DFT results

Task: estimate the DFT-PBE result for Cu3Ni (Fm-3m, cubic).
Answer: lowest q = 0 optical phonon frequency ν_opt (minus sign if imaginary) 174.4 cm⁻¹